DFT results

the product complex of the gas-phase protolysis Ru(CH3)Cp(CO)2 + N2H4 → Ru(NH2NH)(CH3)(CO)2 + CpH, singlet | ωB97X-D3(BJ) | Ru–C separation for the bond that undergoes scission in the reaction 2.46 angstrom | Mayer bond order (MBO) of the Ru–C bond cleaved during the reaction 0.68 | H–N separation for the bond that undergoes scission in the reaction 2.54 angstrom | Mayer bond order (MBO) of the H–N bond cleaved during the reaction 0.00 | distance between the Ru and N atoms that become bonded in the reaction 2.05 angstrom | MBO of the Ru–N bond that forms in the reaction 1.16
transition state of the gas-phase protolysis Ru(CH2CHCH2)2(cod) + HCl → Ru(CH2CHCH2)(cod)Cl + CH3CHCH2, singlet path, step 2 of 2; cod: 1,5-cyclooctadiene | ωB97X-D3(BJ) | Ru–C separation for the bond that undergoes scission in the reaction 2.18 angstrom | Mayer bond order (MBO) of the Ru–C bond cleaved during the reaction 1.34 | H–Cl separation for the bond that undergoes scission in the reaction 2.46 angstrom | Mayer bond order (MBO) of the H–Cl bond cleaved during the reaction 0.06 | distance between the Ru and Cl atoms that become bonded in the reaction 3.65 angstrom | MBO of the Ru–Cl bond that forms in the reaction 0.17
transition state of the gas-phase reaction RuCp2 + Si(OH)(OSiH3)3 → RuCp(OH) + Si(OSiH3)3(cyclo[CHCHCHCHCH]), singlet path, step 1 of 2; second reactant: a molecular model of a lone silanol; surface modeled: silica | ωB97X-D3(BJ) (remark: another of the model's groups binds in the highest saddle, which may lie too low) | Ru–C separation for the bond that undergoes scission in the reaction 2.14 angstrom | Mayer bond order (MBO) of the Ru–C bond cleaved during the reaction 1.45 | Si–O separation for the bond that undergoes scission in the reaction 1.70 angstrom | Mayer bond order (MBO) of the Si–O bond cleaved during the reaction 0.96 | distance between the Ru and O atoms that become bonded in the reaction 2.16 angstrom | MBO of the Ru–O bond that forms in the reaction 0.21